Simulation summary

With r2SCAN, we obtain for V8Ga2Al in C2/m a G-modulus of 80.9 GPa, a Young's modulus (Y) of 205 GPa, a Poisson's ratio of 0.26, a density ρ of 6.23 g/cm^3, a bulk modulus of elasticity of 144 GPa and an A_U of 0.77.